DFT results

Compound  Symmetry  Method  Centre of gravity of the occupied O p-orbital PDOS [eV]
strontium nickel oxide Sr3NiO5  P4/mmm  r2SCAN  -1.58